First-principles data

Calculations on a (110) film of Co2Fe3Mn2 (thickness ≈ 11 Å, indices referred to the ordered cell) with EV93 yield a magnetic moment of 2.01 μB/atom. With r2SCAN+SOC, we obtain for Ga2InZr2 (P4/mbm) an electronic density of states near the Fermi level (within about 0.4 eV) of 0.441 states/eV per atom. Calculations on a (11-20) film of TaNi2P2 (about 15 Å thick (on the ordered crystal's own axes)) with SCAN+rVV10 yield an electronic density of states near the Fermi level (within about 0.2 eV) of 0.521 states/eV per atom. Calculations on the (10-10) surface plane of C14 ReBe2 (d_slab = 11.3 Å) with r²SCAN yield an electronic density of states near the Fermi level (within about 0.2 eV) of 0.427 states/eV per atom. Calculations on AgWZr (P4/nmm) with BEEF-vdW yield a computed VBM–CBM gap of 0.00 eV. Calculations on a neutral germanium-on-chromium antisite defect in NiCrGe (Cmcm) (periodic cell with 24 atoms) with GGA-PBEsol yield a mean outward relaxation of the nearest neighbours around the defect of 0.026 Å and a maximum atomic displacement in the host lattice of 0.086 Å. Calculations on PdAg3PtNb (Pm) with SCAN+rVV10 (remark: doubtful: it includes the strain energy of another functional's geometry) yield a mixing energy relative to NbPtPd4 and NbPtAg4 in the Cmmm structure of -18.80 meV per atom. With HSE, we obtain for the (100) surface plane of Cd4AsSe2I (I-42m) (d_slab = 12.4 Å) a surface energy of 0.35 J/m^2. With r²SCAN, we obtain for the (110) surface plane of AlNiRh2 (Fm-3m) (d_slab = 8.3 Å) an electronic density of states near the Fermi level (within about 0.2 eV) of 0.531 states/eV per atom, a spin polarization near E_F of -59.09 % and a maximum local spin moment of 1.146 μB. With HSE, we obtain for a neutral Te vacancy in AuAsTe (Pnma) (24-atom cell, from the pure elements) (remark: doubtful: it includes the strain energy of another functional's geometry) an energy of formation of 1.39 eV. Calculations on Ni3Sr2 (Immm) with LDA (remark: doubtful: it includes the strain energy of another functional's geometry) yield an E_f of -0.01 eV per atom. With r²SCAN, we obtain for ZnAgPd2 (P4/mmm) an electronic density of states near the Fermi level (within about 0.4 eV) of 0.237 states/eV per atom. With HSE, we obtain for the (110) surface of CaNiGa2 (Cmcm) (11.2 Å film) (remark: doubtful: it includes the strain energy of another functional's geometry) a surface energy of 1.22 J/m^2. With LDA, we obtain for a neutral arsenic-on-indium antisite defect (next to 4 P) in Ga5In3P5As3 (Pmm2) (32-site supercell, all Δμ = 0 relative to the elemental phases) (remark: doubtful: it includes the strain energy of another functional's geometry) an energy of formation of 1.92 eV. With MACE-MPA-0 (machine-learned potential), we obtain for a sulfur atom occupying an oxygen lattice site (site 3 of 4) in ZnBa2O3 (C2/c) (1 out of 12) a substitution energy of 1.74 eV. With GGA-PBEsol, we obtain for Cd6MgMnS4Se4 (P2/m) an avg. distance from Mn to its 6 NNs of 2.661 Å and an avg. distance from Mg to its 6 NNs of 2.715 Å. With TASK, we obtain for CrBaS2 (P4/nmm) a magnetic moment of 1.00 μB/atom. Calculations on an indium atom occupying a gallium lattice site (site 3 of 3) in ordered Ga0.5Al0.5P (C2) (1 out of 9) with r²SCAN yield a substitution energy of 0.45 eV. With MS1, we obtain for Al7La2Mg (P-4m2) an electronic density of states near the Fermi level (within about 0.4 eV) of 0.437 states/eV per atom. With SevenNet-0 (machine-learned potential), we obtain for the (11-20) surface plane of Ga2CuNi3Zr2 (P3m1) (d_slab = 10.2 Å) a surface energy of 1.40 J/m^2. Calculations on InAu6Sc2 (C2/m) with MACE-MPA-0 (machine-learned potential) (remark: without LO-TO splitting) yield a maximum zone-center phonon frequency (no LO-TO splitting) of 198 cm⁻¹. Calculations on the (110) surface plane of Ag2SrTe2 (C2/c) (d_slab = 9.7 Å) with GGA-PBEsol yield an E_vac − E_VBM of 4.45 eV. Calculations on a bismuth atom occupying an aluminum lattice site in A15 AlMo3 (1 out of 8) with rev-vdW-DF2 (remark: doubtful: it includes the strain energy of another functional's geometry) yield a substitution energy of 2.78 eV. Calculations on the (001) surface plane of nickel monoboride (Cmcm) (d_slab = 10.4 Å) with r²SCAN yield a work function Φ of 5.27 eV. Calculations on Sn6Ni4Ca (I-42m) with LDA yield an electronic density of states near the Fermi level (within about 0.4 eV) of 0.538 states/eV per atom. Calculations on the (110) surface plane of PtSrAs (I4_1md) (d_slab = 13.6 Å) with r2SCAN+rVV10+SOC (remark: doubtful: it includes the strain energy of another functional's geometry) yield a surface energy of 1.02 J/m^2. Calculations on a sulfur atom occupying a phosphorus lattice site in Ga6N3P2As (C222) (1 out of 4) with r²SCAN yield a lattice parameter along the a axis of 5.041 Å, a length of lattice vector b of 14.87 Å, a unit cell dimension c of 5.035 Å, a mean distance between the dopant and its 4 nearest neighbours of 2.399 Å and a relative change in volume per atom of 0.883 %. With GGA-PBEsol, we obtain for a cadmium atom occupying an antimony lattice site (site 2 of 3) in PdRh3Ba2Sb4 (C222) (1 out of 12) an electronic density of states near the Fermi level (within about 0.4 eV) of 0.649 states/eV per atom. Calculations on WMo2TaSe8 (Pmm2) with r2SCAN+rVV10 (remark: doubtful: it includes the strain energy of another functional's geometry) yield an E_f of -0.75 eV per atom. Calculations on a neutral Ga vacancy in AgGa2Al5 (C2/m) (32-atom cell) with r2SCAN+D4+SOC yield an electronic density of states near the Fermi level (within about 0.4 eV) of 0.344 states/eV per atom. Calculations on a neutral tantalum-on-hafnium antisite defect (3-fold site) in Ta2Hf2C3 (R3m) (periodic cell with 28 atoms) with r2SCAN+SOC (remark: doubtful: the average over energy may be far from the value at the Fermi level itself, and can even change the other way) yield an electronic density of states near the Fermi level (within about 0.4 eV) of 0.371 states/eV per atom. With HSE, we obtain for an arsenic atom occupying a selenium lattice site (next to 3 Cr and 1 In) in CoCr4InSe8 (I-4m2) (1 out of 16) a substitution energy of 0.62 eV.